Task: estimate the DFT-PBEsol result for the band of the bend of OH bonded to Ga and In (the 2nd highest in wavenumber of 4 such; one mode per cell) at the reacting site after the step O-H* + WF6 → O-WF5* + HF on a-InGaZnO$_4$ with 6.9 surface OH sites per nm² (1.2 nm² supercell) (remark: such values missed their lab check in r2SCAN+rVV10; one small patch, and a learned potential made the glass; the product may have lower forms).
Answer: harmonic vibrational frequency 1015 1/cm

Q: What does DD-r2SCAN give for $\mathrm{C_{As}}$–$\mathrm{V_{Ga}}$ in zinc blende GaAs (net spin moment: 0 μB for charge 0, 1 μB for charge -1, metastable defect configuration for charge -1) (remark: the same atoms are lower as another defect; the pair isn't bound at some charges; such values missed their lab check)?
A: The vertical photoionisation energy for electron release from charge state -1 is 0.66 eV and the vertical transition energy for radiative hole capture, initial charge state -1 is 0.69 eV.

Q: What does DFT-HSE06 give for $\mathrm{S_{N}}$–$\mathrm{V_{Ga}}$ in wurtzite GaN (P6$_3$mc, no. 186) (lowest-energy configuration for each charge state) (remark: the spin is unsure; not checked against measurements)?
A: The relaxation volume in charge state +1 with the Fermi level at the valence band maximum is 10.6 Å3, the relaxation volume of the defect with charge +1, electron chemical potential at the CBM is 16.7 Å3, the change in formation energy per unit tensile biaxial strain in the (001) plane for charge state +1 with the Fermi level at the valence band maximum is -289 meV/% and the strain derivative of the defect formation energy under uniaxial tension along [100], charge state +1, Fermi level at the VBM is -98 meV/%.

Task: estimate the r2SCAN+rVV10//rev-vdW-DF2 result for the reaction H2O2* → 2 OH* on Ir(111) precovered with 2.5 Me-amd per nm² (1.61 nm² cell, Me-amd: N,N'-dimethylacetamidinate) (remark: the same calculation in rev-vdW-DF2 missed its lab check on clean surfaces' barriers; any barrier to entering the layer is left out).
Answer: transition-state level on the energy profile, with the gas-phase reactant as zero -0.80 eV

Q: What does DFT-HSE06 give for $\mathrm{La_{Zr}}$–$\mathrm{Y_{Zr}}$ in zircon (ZrSiO$_4$) (charge 0, spin 1, about C1 symmetry, nucleus: Si with 4 O at 1.60 to 1.62 Å, 6.5 Å from the atom with the most spin) (remark: the defect's images may have set the spin's place; the isotropic part lacks core polarization)?
A: The Fermi-contact hyperfine coupling a for silicon-29 is 15.7 MHz and the ²⁹Si anisotropic hyperfine parameter b (with A∥ = a + 2b) is -0.17 MHz.

Q: What does rev-vdW-DF2 give for CO2 adsorbed on bare θ-TaN(0001), ending in Ta (coverage 1.12 per nm², intact) (remark: the same calculation in r2SCAN+rVV10 missed its lab check; the surface is metastable, as it has a lower form; at best metastable, as a reacted form is lower in r2SCAN+rVV10)?
A: The electronic adsorption energy ΔE$_{ads}$, exothermic negative is -2.14 eV.

Task: estimate the DFT-r2SCAN result for Al$_3$Nb (I4/mmm, no. 139) (tI8 D0₂₂, shear loading on (110) toward [1$\bar{1}$0], all other stresses relaxed).
Answer: lowest phonon frequency at 14% shear strain (small-supercell wavevectors, translational modes excluded, negative if imaginary) 3.35 THz and lowest phonon frequency at 17.5% shear strain (small-supercell wavevectors, translational modes excluded, negative if imaginary) 1.42 THz

Task: estimate the ωB97M-V/SMD//B3LYP-D4 with 12 explicit outer waters result for aqueous [WF4(H2O)2] (octahedral, triplet).
Answer: net IAO charge on the outer-sphere waters 0.30 e

Task: estimate the rev-vdW-DF2 result for an ordered monolayer of the phosphonic acid C10H6F17O3P (R-PO(OH)2 → RPO3H* + H*, R = 1H,1H,2H,2H-perfluorodecyl, H* on a surface anion) on clean wurtzite ZnO(10$\bar{1}$0) (molecules packed at 2.98 per nm², 1 to a cell) (remark: this kind of calculation missed its lab check; such tilts were far too large).
Answer: chain tilt θ$_t$ away from the perpendicular to the surface 37 deg

Task: estimate the HSE06 on r2SCAN geometries result for a Ga atom (with a share of the trapped electrons; neighbours O at 1.92, 1.94 and 2.04 Å; nearest metal In at 2.76 Å; 1.43 Å from the defect) at an O vacancy with one H 2.8 Å away (charge -1; as H on metal; the missing O was bonded to 3 In and 1 Ga; the metals nearest to the vacant site are Ga at 1.4 Å, In at 2.0 Å, In at 2.5 Å, In at 3.6 Å and Ga at 3.9 Å) in amorphous oxide with a metal composition of In:Ga:Zn = 3:1:1 (remark: such values missed their lab check; a learned potential made the glass; metals trap two of the electrons, and in HSE06 such forms are almost never as stable as charge +1; the sign means little, as η is near 1).
Answer: ⁷¹Ga quadrupole coupling constant (C_Q) 24.5 MHz and quadrupolar asymmetry 0.88

Q: What does CCSD(T)//ωB97X-D3(BJ) give for the removal of one chlorine atom from an isolated WCl$_5$(SH) molecule to leave WCl$_4$(SH) (remark: not checked against measurements; some of this molecule's thresholds have a large triples correction)?
A: The bond dissociation energy at 0 K is 1.81 eV.

Task: estimate the DFT-r2SCAN result for V_O with added F near the a-Hf$_{0.5}$Zr$_{0.5}$O$_2$/a-SiO$_2$ interface (a-Hf$_{0.5}$Zr$_{0.5}$O$_2$ side of interface 1, d = 1.2 Å) (remark: one site in one model; not checked against measurements).
Answer: E$_{bind}$ of F (isolated-atom reference, positive = stable against loss of the atom), same charge +1 with and without the atom 7.03 eV and binding energy with respect to atomic F (positive = exothermic binding) at E$_F$ = E$_C$ of amorphous Hf$_{0.5}$Zr$_{0.5}$O$_2$ 5.87 eV

Q: What does DFT-PBEsol give for Sr-Hf co-doped wurtzite AlN with 12.5% Sr and 12.5% Hf on the cation sites (zero pressure, one Al$_{36}$Sr$_6$Hf$_6$N$_{48}$ SQS) (remark: the same calculation in HSE06 missed its lab check)?
A: The calculated E$_{gap}$ (counting any defect levels) is 1.44 eV.

Q: What does HSE06 on r2SCAN geometries give for a Ga atom (bonded to 4 O; 3.37 Å from the defect) at an O vacancy with one H 3.9 Å away (charge -1; as H on metal; the missing O was bonded to 1 In, 2 Ga and 1 Zn; the metals nearest to the vacant site are Zn at 1.5 Å, Ga at 1.8 Å, Ga at 2.1 Å, Zn at 2.6 Å and In at 3.6 Å) in amorphous oxide with a metal composition of In:Ga:Zn = 2:3:1 (remark: such values missed their lab check; a learned potential made the glass; metals trap two of the electrons, and in HSE06 such forms are almost never as stable as charge +1)?
A: The ⁷¹Ga quadrupole coupling constant (C_Q) is -15.1 MHz.

Q: What does ωB97M-V/C-PCM//B3LYP-D4 give for the aqueous cleavage of the Si-Ge bond of SiH(GeH3)2-GeH3 (a cluster model of SiGe) by HF2⁻ with NH4⁺ (3 further explicit waters, etchant at 1 mol/L, its parts already together, associative path) (remark: this method missed its lab check; the change with temperature is unreliable; ωB97M-V's barriers for Ge and SiGe are far above those from measured etch rates)?
A: The log10 of the Eyring rate constant per bond (s⁻¹) at 80 °C and 1 M preassociated etchant is -3.5.

Task: estimate the DFT-r2SCAN result for dissolved In in IrO2 (P42/mnm) (rich limits set by the pure elements or spontaneous vacancies, ignoring other compounds) (remark: not checked against measurements; this route is in doubt).
Answer: Q$_{int}$ (equilibrium, Ir-rich, from the most stable site) 5.61 eV and Q$_{int}$ (equilibrium, O-rich, from the most stable site) 8.47 eV

Q: What does r2SCAN ΔSCF give for $\mathrm{Sc_{Hf}}$–$\mathrm{V_{O}}$ in ordered Hf$_{0.5}$Zr$_{0.5}$O$_2$ (Pc, no. 7) (polar orthorhombic phase, Hf and Zr in alternate (001) planes, charge -1, on the O site with 2 Hf at 2.13 to 2.25 Å and 2 Zr at 2.13 to 2.26 Å, atom: Sc with 6 O at 2.06 to 2.25 Å, part of the defect) (remark: such values missed their lab check, which had only other elements)?
A: The Sc 2p binding energy minus that of scandium substituting for hafnium in charge state -1 is -1.01 eV, the Sc 2p BE shift due to initial-state effects, relative to the Sc-on-Hf defect at q = -1 is -0.33 eV and the Sc 2p XPS shift due to final-state effects (referenced to scandium substituting for hafnium in the -1 charge state) is -0.68 eV.

Q: What does HSE06 on r2SCAN geometries give for an O atom (of a hydroxyl; neighbours Zn at 2.09 Å (which has 4 O), In at 2.16 Å (6 O), In at 2.32 Å (5 O); H at 0.995 Å; 1.0 Å from the defect) at interstitial H (charge +1; as a hydroxyl; nearest metals Zn at 2.5 Å, Zn at 2.5 Å, In at 2.7 Å, In at 2.7 Å and In at 2.7 Å) in amorphous oxide with a metal composition of In:Ga:Zn = 1:1:2 (remark: such values missed their lab check; a learned potential made the glass; includes a lasting rearrangement of the glass)?
A: The ¹⁷O C_Q is -4.43 MHz and the quadrupolar asymmetry is 0.61.

Q: What does DFT-r2SCAN give for an O atom (bonded to 2 In and 1 Ga; to 3 In and 1 Ga without the defect; 1.81 Å from the defect) at interstitial H (charge -1; as a hydroxyl; nearest metals In at 2.4 Å, In at 2.5 Å, In at 2.5 Å, In at 2.9 Å and Ga at 3.2 Å) in amorphous InGaO_x (In/Ga = 2/1) (remark: not checked against measurements; a learned potential made the glass; it may ionize in a larger cell; metals trap two of the electrons, and in HSE06 such forms are almost never as stable as charge +1; includes a lasting rearrangement of the glass; without the cell's charged background, about 0.2 eV higher per unit of positive charge; with the core hole its sign may differ)?
A: The initial-state O 1s binding energy relative to the average for oxygen in the defect-free film is -0.09 eV and the initial-state contribution to the O 1s binding energy shift, referenced to the same atom with no defect present is -0.39 eV.

Q: What does G0W0@ωB97X-D3(BJ)//ωB97X-D3(BJ) give for gaseous Mo(CO)2(PF3) (name: dicarbonyl(trifluorophosphine)molybdenum) (remark: not checked against measurements)?
A: The binding energy of occupied level 1 counted down from the HOMO, degenerate levels counted once is 8.2 eV, the binding energy of occupied level 2 counted down from the HOMO, degenerate levels counted once is 8.5 eV, the binding energy of occupied level 3 counted down from the HOMO, degenerate levels counted once is 12.6 eV, the binding energy of occupied level 4 counted down from the HOMO, degenerate levels counted once is 14.3 eV, the binding energy of occupied level 5 counted down from the HOMO, degenerate levels counted once is 14.8 eV and the binding energy of occupied level 6 counted down from the HOMO, degenerate levels counted once is 14.9 eV.

Task: estimate the ωB97M-V/C-PCM//B3LYP-D4 result for the attack of OH⁻ on SiF$_3$-OSn(OH)$_3$ (a cluster representing tin silicate) that breaks the Si–O bond in water (plus 3 explicit H2O, etchant conc. 1 M, proceeding associatively) (remark: this method missed its lab check; includes the metal's uptake of water; the metal may hold too few waters; forms with a further bridge, which can be much lower, were left out).
Answer: Gibbs free energy of the reactant complex relative to the separated reactants at 25 °C -125.7 kJ mol⁻¹, ΔG$_{TS1}$ referenced to the separate reactants (Si–O bond making and H transfer, T = 25 °C) -98.3 kJ mol⁻¹, Gibbs free energy of the first intermediate (adduct) relative to the separated reactants at 25 °C -118.6 kJ mol⁻¹, Gibbs free energy change from the isolated reactants to the second transition state (involving 2 H transfers) at 25 °C -85.7 kJ mol⁻¹, G(INT2, adduct) − G(separated reactants) at 25 °C -114.5 kJ mol⁻¹ and G(TS3, Si-O forming) − G(separated reactants) at 25 °C -99.3 kJ mol⁻¹

Task: estimate the DD-PBE0 on r2SCAN geometries result for an excess Pt atom in non-crystalline Si$_2$N$_2$O (0 charge state, average over supercells) (remark: not checked against measurements; a learned potential made the glass; the guest binds to a flaw of the glass in some cells).
Answer: activation barrier for moving 10 Å from the ground-state site 3.04 eV

Q: What does r2SCAN on PBEsol geometries give for randomly placed F atoms on Si sites in ZrSi2 (Cmcm) (5.9 per 100 lattice sites, or 9% of the Si sites) (remark: many defects may have changed form on relaxing)?
A: The N(E$_F$) is 0.27 states/(eV atom).

Task: estimate the TASK result for an O vacancy with added N near the interface of Si4O5N2 on Si(001) (0.3 Å into the amorphous Si4O5N2 from interface 1) (remark: one site in one model; one charge is only metastable; the same calculation in HSE06 missed its lab check).
Answer: E$_t$ − E$_v$ (+1/0), Si -0.41 eV and E$_t$ − E$_v$ (0/-1), Si -0.11 eV

Q: What does DD-PBE0 on HSE06 geometries give for $\mathrm{Al_{Ga}}$–$\mathrm{Mg_{Ga}}$ in beta-Ga$_2$O$_3$ (charge +1, spin 1, on the Ga site with 6 O at a mean 2.00 Å and the Ga site with 6 O at a mean 2.00 Å, about C1 symmetry, nucleus: O with 2 Ga at 1.86 to 1.87 Å and 1 Al at 1.88 Å, 5.12 Å from the atom with the most spin)?
A: The isotropic ¹⁷O HFCC is -5.27 MHz, the uniaxial hyperfine constant b of the oxygen-17 nucleus (A∥ = a + 2b) is -4.68 MHz, the quadrupolar coupling constant χ of oxygen-17 is 5.90 MHz and the atomic spin population (Voronoi partitioning) is 0.051 electrons.

Task: estimate the ωB97M-V//r2SCAN+rVV10 result for the ligand transfer Cl* + HCOOH → HCOO* + HCl, which hands HCOO to a top La atom (originally bonded to 8 Cl) on LaCl$_3$ surface with (10$\bar{1}$0) orientation (surface unit cell of 1.96 nm²) (remark: not checked against measurements).
Answer: adsorption energy E$_{ads}$ prior to reaction, with negative values for exothermic adsorption -1.14 eV, reaction energy ΔE = E(separated products) − E(separated reactants) -0.33 eV, energy of the adsorbed product state with respect to the separated reactants -0.54 eV and desorption energy of the product molecule 0.21 eV

Q: What does r2SCAN ΔSCF give for an O atom (of a hydroxyl; neighbours In at 2.22 Å (which has 5 O), In at 2.23 Å (5 O), In at 2.23 Å (6 O); H at 1.019 Å; 1.02 Å from the defect) at interstitial H (charge +1; as a hydroxyl; nearest metals Ga at 2.4 Å, In at 2.6 Å, In at 2.6 Å, In at 2.7 Å and In at 2.9 Å) in amorphous InGaO_x (In/Ga = 1/1) (remark: a learned potential made the glass; without the cell's charged background, about 0.2 eV higher per unit of positive charge)?
A: The O 1s BE shift vs. mean O BE of the defect-free film is 1.42 eV.

Q: What does r2SCAN+rVV10 on rescaled rev-vdW-DF2 geometries give for inward migration of nitrogen at the stepped (10$\bar{1}$5) surface of ruthenium (N coverage 1.0 atoms/nm², from the most stable surface site to the most stable subsurface site up to 2.15 Å deep) (remark: the same calculation in rev-vdW-DF2 missed its lab check)?
A: The E$_a$ (overall, without ZPE) is 1.78 eV.

Q: What does r2SCAN+rVV10 give for a self-standing TiO$_2$(010) film of 6 cationic layers derived from the bulk brookite structure (hkl in the 9.2 × 5.4 × 5.1 Å cell setting, 2 H$_2$O/47 Å² adsorbed on each face) (remark: not checked against measurements; sensitive to the arrangement of H; the k-mesh can miss a band edge)?
A: The mean ionization potential (IP) of the top and bottom surfaces is 7.22 eV, the electron affinity averaged over both surfaces is 4.18 eV and the calculated E$_{gap}$ (counting any surface states) is 3.04 eV.

Task: estimate the r2SCAN+rVV10 result for the band of the C-H stretch of CH bonded to two C and Ru (5 modes per cell) at the reacting site after the step O-H* + RuCp2 → O-Ru(C5H5)* + CpH on hydroxylated monoclinic HfO$_2$($\bar{1}$11) with terminal and bridging OH densities of 2.3 and 2.3 nm⁻² respectively (1.3 nm² supercell) (remark: such values missed their lab check in r2SCAN+rVV10; the product may have lower forms).
Answer: minimum harmonic wavenumber among the band's modes 3192 1/cm and harmonic vibrational frequency of the band's highest mode 3239 1/cm

Task: estimate the r2SCAN+rVV10 result for a single Nb atom adsorbed on monolayer 1T-HfS$_2$.
Answer: shortest distance to an S atom at the most stable adsorption site 2.37 angstrom, h$_{ad}$ at the global-minimum site (zero at the clean surface's outermost atom) 0.88 angstrom, net Bader charge at the lowest-energy adsorption site 1.04 e and adatom local spin magnetic moment, magnitude, by Hirshfeld analysis at the energetically most favourable site 0.58 μB

Task: estimate the DFT-r2SCAN result for $\mathrm{C_{O}}$–$\mathrm{Ti_{In}}$ in bixbyite In$_2$O$_3$ (Ia$\bar{3}$, no. 206) (C1-symmetric defect with net charge +2).
Answer: bond length r(C–O) in the defect centre 1.385 angstrom and net μ$_{spin}$ 1 μB